First-principles data

| crystal | space group | case | method | calculated band gap [eV] |
|---|---|---|---|---|
| Pt3HgIn2 | P4/mmm | +4.5% biaxial strain in the (001) plane, other dimensions held | DFT-PBEsol | 0.00 |